{"formula": "melt-quenched amorphous InGaZnO4 (quench rate 270 K/ps)", "case": "Ga atom (bonded to 4 O; 3.47 Å from the defect) at an O vacancy (charge +2; the missing O was bonded to 1 In, 1 Ga and 1 Zn; nearest metals Zn at 2.1 Å, In at 2.5 Å, Ga at 3.0 Å, Ga at 3.1 Å and Ga at 3.5 Å)", "xc": "r2SCAN", "remark": "such values missed their lab check; a learned potential made the glass", "quadrupole coupling C_Q of ⁷¹Ga [MHz]": -22.6, "field-gradient asymmetry η": 0.63}